Task: estimate the r²SCAN on HSE06 geometries result for F on C's site next to a vacancy of C in 4H-SiC (space group P63mc) (4H polytype, charge +2, spin 1/2, on the quasi-cubic site of C and the quasi-cubic site of C, about C1 symmetry, nucleus: Si with 3 C at 1.86 to 1.91 Å and 1 Si at 2.60 Å, 3.2 Å from the atom with the most spin) (remark: the isotropic part lacks core polarization).
Answer: ²⁹Si a_iso -219 MHz and b(²⁹Si) (A∥ = a + 2b) -24.0 MHz

Task: estimate the PBEsol result for the band of the rock of CH3 bonded to Si (mixed with the antisymmetric Si-C stretch of CH3 bonded to Si; the 2nd highest in wavenumber of 3 such; 2 modes per cell) at the reacting site after the step O-H* + SiMe3(NMe2) → O-SiMe3* + HNMe2 on OH/H-terminated Ge(100)-(2×1) (one of each per dimer, all OH on the same side of the dimer row) (supercell cross-section 1.3 nm²) (remark: not checked against measurements; the product may have lower forms).
Answer: per-cell infrared absorption intensity for light polarized normal to the surface 1.5 km/mol

Q: What does ωB97X-D3(BJ) give for gaseous TaCl3Br⁻ (triplet, anion of: bromotrichlorotantalum) (remark: a ground state's spin is unsure)?
A: The zero-point energy E_ZP is 0.095 eV, the lowest harmonic frequency is 23 cm⁻¹ and the ω_max (harmonic) is 341 cm⁻¹.

Q: What does r2SCAN give for an O atom (bonded to 3 In and 1 Zn; 2.99 Å from the defect) at interstitial H (charge +1; as a hydroxyl; nearest metals Zn at 2.5 Å, In at 2.5 Å, Ga at 2.6 Å, Zn at 2.7 Å and Zn at 3.0 Å) in amorphous 5:1:6 indium-gallium-zinc oxide (remark: such values missed their lab check; a learned potential made the glass; includes a lasting rearrangement of the glass)?
A: The ¹⁷O quadrupolar coupling constant C_Q is -2.19 MHz and the quadrupole asymmetry parameter η is 0.89.

Task: estimate the transition-state theory on ωB97M-V//r²SCAN+rVV10 result for the reaction [C2H3O2]* + TiCl4 → Cl* + [C2H3O2]TiCl3 at a full inhibitor layer of acetic acid (bound by AcOH + NH2* → C2H3O2* + NH3; 4.3 per nm²), less one molecule per cell, on amorphous Si3N4 surface with 4.3 NH2 nm⁻² and 4.3 NH nm⁻² (surface cell area 1.16 nm², p = 10 Pa) (remark: not checked against measurements; its edge-sharing tetrahedra may be unusually reactive; one patch of a glass that a learned potential made; the slab has a lower form; with estimated vibrations).
Answer: log10 of the site-normalized net reaction rate in s⁻¹ at 150 °C, with competing channels neglected -13.3, log10 of the site-normalized net reaction rate in s⁻¹ at 250 °C, with competing channels neglected -8.3 and log10 of the site-normalized net reaction rate in s⁻¹ at 350 °C, with competing channels neglected -5.6

Q: What does B2GP-PLYP-D3(BJ)//ωB97X-D3(BJ) give for the gas-phase dissociation ZnH(SiMe3) → ZnH + SiMe3 (remark: not checked against measurements)?
A: The dissociation energy at 0 K is 2.85 eV.

Q: What does PBEsol ΔSCF on r²SCAN+rVV10 geometries give for a C atom (bonded to 3 H and Ga; one of 3 alike) of intact adsorbed GaMe3 on Si(100)-(2×1), with one OH and one H on each dimer, and every OH on the same side of the row (coverage 0.85 per nm²) (remark: its lab check passed, but had no case like this)?
A: The C 1s binding energy (referenced to the vacuum level of the adsorbate-free surface, calibrated to one measured line) is 287.66 eV.

Q: What does r²SCAN+rVV10 give for a surface N atom (bonded to 5 Ti, and to Al of the adsorbate; 0.1 Å above the adsorbate-free surface's top heavy atom) beside intact adsorbed AlEt3 on clean (100) surface of TiN (at a coverage of 0.86/nm²)?
A: The shortest N–Ti bond is 2.18 angstrom, the longest N–Ti bond length is 2.20 angstrom and the length of the N-Al bond to the adsorbed species is 1.93 angstrom.

Q: What does r²SCAN ΔSCF on r²SCAN+rVV10 geometries give for a Si atom (in C4H12N2Si; bonded to H and 2 N, and to O of the surface) of the adsorbed product of the step O-SiH(NMe2)2* + H → O-SiH(NMe2)(NMeCH2)* + H2 (earlier: SiH(NMe2)3 binds at O-H and loses NMe2 as HNMe2) on (101) surface of α-cristobalite SiO2 with a single-silanol density of 4.9 nm⁻² (at a coverage of 0.61/nm²) (remark: not checked against measurements; the product may have lower forms)?
A: The core-level Si 2p3/2 binding-energy shift (relative to Si bonded to H and 3 N in gaseous SiH(NMe2)3) is 1.01 eV, the initial-state part of the Si 2p3/2 shift (relative to Si bonded to H and 3 N in gaseous SiH(NMe2)3) is 1.45 eV and the final-state (screening) part of the Si 2p3/2 shift (relative to Si bonded to H and 3 N in gaseous SiH(NMe2)3) is -0.44 eV.

Q: What does ωB97M-V//ωB97X-D3(BJ) give for gaseous SiHBrI2 (name: bromodiiodosilane)?
A: The cation energy change on optimisation from the neutral molecule's geometry (cation isomerises) is -0.49 eV and the energy change of the anion on relaxation from the neutral geometry is -1.23 eV.

Q: What does HISS + one-dimensional multiphonon theory with HSE06 coupling give for As_{Hf} in baddeleyite-type HfO2 (N↑ − N↓ equivalent to 0 μB at q = +1 and 1 μB at q = 0) (remark: one charge is never the lowest (negative U); the host also self-traps holes; such values missed their lab check badly, and real capture can be far faster)?
A: The hole capture cross section by direct multiphonon emission at 300 K for the defect in charge state 0 is 2e-19 cm².

Task: estimate the harmonic transition-state theory on optB88-vdW//rev-vdW-DF2 result for the reaction Ru(cymene)(chd)* → Ru(cyclo[C(C(CH3)2)CHCHC(CH3)CHCH])(chd)* + H* on Ru(0001) precovered with 5.7 NH per nm² (1.59 nm² cell, chd: 1,3-cyclohexadiene, cymene: p-cymene) (remark: the same calculation in rev-vdW-DF2 missed its lab check on clean surfaces' barriers; the barrier may be too high, as the path starts above the reactants' lowest state; may be too fast, as any rise to the separated fragments isn't counted).
Answer: log10 of the forward rate constant in s⁻¹ at 200 °C 2.4, log10 of the forward rate constant in s⁻¹ at 300 °C 4.2 and log10 of the forward rate constant in s⁻¹ at 400 °C 5.4

Task: estimate the PBE0-D3(BJ)/SMD//B3LYP-D4 result for aqueous Si–Cl bond breaking by H2O with HF as promoter in Si(SiH3)3–Cl (cluster model for Si following halogen-based etching) (adduct-free direct alternative to the lowest reaction path identified, at 1 M etchant with 3 more explicit waters) (remark: this method missed its lab check).
Answer: overall free-energy barrier ΔG‡ (25 °C, largest climb from the reactants or any earlier minimum) 43.4 kJ/mol

Task: estimate the detailed balance with unit sticking on optB88-vdW//rev-vdW-DF2 result for SiHCl3 adsorbed on Mo/Si-terminated tetragonal MoSi2(110) (remark: the same calculation in rev-vdW-DF2 missed its lab check on binding energies).
Answer: log10 of the desorption rate constant in s⁻¹ at 200 °C -1.9, log10 of the desorption rate constant in s⁻¹ at 300 °C 1.2 and log10 of the desorption rate constant in s⁻¹ at 400 °C 3.4

Q: What does HSE06 (partly with r²SCAN force constants) + T-matrix and Boltzmann transport give for S_{P} in c-BP (+1 charge state, 1 × 10²⁰ defects per cm³, at 300 K within the relaxation time approximation, excluding scattering by free carriers) (remark: the same calculation in r2SCAN missed its lab check on dopants that give free carriers)?
A: The phonon frequency f_50 at 50% of the accumulated κ_ph is 5.6 THz and the mean free path below which phonons carry 50% of the heat is 630 nm.

Q: What does TASK on r²SCAN geometries give for β-Ga2O3 (C2/m) with 4.17% Y occupancy of the Ga sublattice (N_Y = 1.6×10²¹ cm⁻³) (neutral impurity under periodic boundary conditions, site surrounded by 6 O, site-symmetry group m (C_s), cell held at the undoped r2SCAN lattice, without spin-orbit coupling) (remark: not checked against measurements)?
A: The VBM energy of the doped crystal relative to the pristine VBM, after alignment at the host cores is -0.022 eV, the band-unfolding weight of the VBM state is 94 %, the fraction of the valence band edge state on yttrium is 0.4 %, the dopant-induced CB edge shift (host-core reference) is 0.142 eV, the conduction-band-edge spectral weight after doping is 94 % and the fraction of the conduction band edge state on yttrium is 0.8 %.

Q: What does PBEsol give for the Σ = 11 (332) symmetrical tilt boundary about [1-10] in f.c.c. aluminum (remark: the same calculation in r2SCAN missed its lab check)?
A: The grain boundary formation energy is 0.469 J m⁻².

Task: estimate the HSE06 result for S on O's site in bixbyite In2O3 (space group Ia-3) (charge +3, spin 1/2, about C1 symmetry) (remark: this charge is never the stable one).
Answer: net spin magnetization summed over all In sites 0.01 electrons, net spin magnetization summed over all O sites 0.54 electrons and net spin magnetization summed over all S sites 0.45 electrons

Q: What does a mean-field microkinetic model on optB88-vdW//rev-vdW-DF2 (worse than guessing on published processes) give for thermal ALD of Rh on Rh(111) from Rh(EtCp)(chd), then O2, then H2 (doses: 10 Pa for 2 s then 100 Pa for 10 s then 100 Pa for 10 s, with 5 s purges, chd: 1,3-cyclohexadiene) (remark: this model missed its lab check; the model has no sink for the precursor's carbon, so any that stays limits growth; no growth of Rh; that may be false, as this functional puts deposition too far uphill; not yet steady)?
A: The net per-cycle Rh growth at 100 °C is 0.062 atoms/nm².

Q: What does r2SCAN give for Sn replacing In, plus added H, near the interface of an amorphous HfO2 layer on amorphous In2O3 (0.3 Å deep in a-In2O3, measured from interface 1) (remark: one site in one model; its depth differs with its charge; not checked against measurements)?
A: The energy gain on capture of a free H atom (positive if bound), Fermi level at the a-In2O3 valence band maximum is 4.54 eV, the binding energy of H relative to a free H atom (positive if bound), Fermi level at midgap of amorphous In2O3 is 3.98 eV and the E_b(H) at E_F = E_C of a-In2O3 (vs. free H atom, E_b > 0 means bound) is 3.42 eV.

Q: What does ωB97M-V//ωB97X-D3(BJ) give for the gas-phase dissociative electron attachment e⁻ + Hhfac → hfac + H⁻ (parent molecule: hexafluoroacetylacetone (enol), hfac: the neutral radical of the hexafluoroacetylacetonato ligand) (remark: not checked against measurements)?
A: The thermochemical threshold at 0 K is 3.42 eV.

Task: estimate the HSE06 (partly with r²SCAN force constants) + T-matrix and Boltzmann transport result for Zr_{Ga} in β-Ga2O3 (space group C2/m) (octahedrally coordinated Ga site, q = +1, defect density 1e20 cm⁻³, without phonon-carrier scattering) (remark: the same calculation in r2SCAN missed its lab check on dopants that give free carriers; the defect's scattering is probably a little low; the longest shear waves are probably too slow).
Answer: avg. phonon-defect scattering rate (ΔIFC only, f = 1 THz) 0.10 ns⁻¹

Q: What does transition-state theory on optB88-vdW//r²SCAN+rVV10 give for the reaction MoCl5 → MoCl4* + Cl* at a full inhibitor layer of 1-hexene (bound by BuCHCH2 → C6H11* + ½ H2; 3.4 per nm²) on pristine W(110) (surface cell area 1.48 nm², p = 10 Pa) (remark: not checked against measurements; from a constrained structure, not a true saddle; the inhibitors move aside, over an unknown barrier; the rate leaves out the wait in a deeper state, so may be far too fast; the top may be a constrained point on the way into the layer; with estimated vibrations)?
A: The log10 of the reactive sticking coefficient at 400 °C is 0.0.

Task: estimate the ωB97M-V/SMD//B3LYP-D4 result for hydrolysis of the Ge–Si bond in the SiGe cluster model GeH2(SiH3)-SiH3 by H2O in aqueous solution (3 additional explicit water molecules, pure water, direct pathway without an adduct) (remark: this method missed its lab check; in ωB97M-V/SMD it lies below a neighboring minimum, so is no barrier from that side).
Answer: TS2 free energy vs. free reactants (2 H transfers, 25 °C) 184.6 kJ/mol

Task: estimate the CCSD(T)//ωB97X-D3(BJ) result for the reaction In(O)H(g) + e⁻ → InH(g) + O⁻(g) (remark: not checked against measurements).
Answer: thermochemical threshold at 0 K 2.02 eV

Q: What does B3LYP-D4/C-PCM with no outer waters give for [VOF3(H2O)2](aq) (distorted octahedron, spin multiplicity 1)?
A: The shortest V–F bond distance is 1.771 angstrom, the d_max(V–F) is 1.792 angstrom, the r(V-oxo) is 1.565 angstrom, the shortest vanadium–water bond length is 2.130 angstrom and the length of the longest vanadium–water bond is 2.369 angstrom.

Task: estimate the scalar-relativistic CCSD(T) result for an isolated pair of neutral Br and Cd atoms (lowest electronic state found, relative to the separate atoms) (remark: not checked against measurements).
Answer: potential energy of interaction with the atoms 1.6 Å apart 13.62 eV, potential energy of interaction with the atoms 1.8 Å apart 4.687 eV, potential energy of interaction with the atoms 2 Å apart 0.694 eV, potential energy of interaction with the atoms 2.2 Å apart -0.935 eV and potential energy of interaction with the atoms 2.4 Å apart -1.437 eV

Task: estimate the r2SCAN result for Ca-doped polar orthorhombic HfO2 (Pca2₁) with Ca on 6.25% of cation sites and charge-compensating vacancies on 3.12% of O sites ((111) thin film under 0% epitaxial strain, equal biaxial, one Hf30Ca2O62 SQS supercell, single-domain, Cartesian 1 along the longest lattice vector of the polar cell, 3 along +P with fluorite as the zero of polarization) (remark: not checked against measurements).
Answer: e33 -1.02 C/m², e31 -1.36 C/m², e32 -1.39 C/m², e15 -0.24 C/m² and e24 0.51 C/m²

Q: What does PBE0-D3(BJ)//ωB97X-D3(BJ) give for the gas-phase dissociative electron attachment e⁻ + GaMe(OSiMe3) → Ga(OSiMe3) + CH3⁻ (remark: not checked against measurements)?
A: The thermochemical threshold at 0 K is 0.91 eV.

Q: What does r²SCAN ΔSCF give for H_{i} in zircon-type ZrSiO4 (charge +1, atom: O with 1 H at 1.00 Å, 1 Si at 1.71 Å and 2 Zr at 2.32 to 2.49 Å, 1.0 Å from the defect) (remark: such values missed their lab check)?
A: The O 1s core-electron binding energy shift (ΔCEBE) relative to the pristine lattice is 2.80 eV, the initial-state component of the oxygen 1s XPS chemical shift, referenced to the defect-free host is 2.28 eV and the core-hole screening component of the oxygen 1s XPS chemical shift vs. the defect-free crystal is 0.52 eV.

Task: estimate the rev-vdW-DF2 result for bromine atom replacing selenium in a free-standing 1T-ZrSe2 monolayer.
Answer: stable defect charge q (E_F = midgap) 1 e

Q: What does r²SCAN+rVV10 give for C-doped tetragonal HfO2 (P42/nmc) with 6.25% of the cation sites substituted (fully relaxed Hf30C2O64 supercell, one special quasi-random structure) (remark: this method missed its lab check; the tetragonal cell is distorted, and is tetragonal only on average; the cell is held, and may deform if free)?
A: The ε_r^S (static, mean) is 29.9, the smallest principal value of ε_r^S (static) is 21.6, the second-largest principal static permittivity at constant strain is 32.6 and the highest principal static relative permittivity at constant strain is 35.5.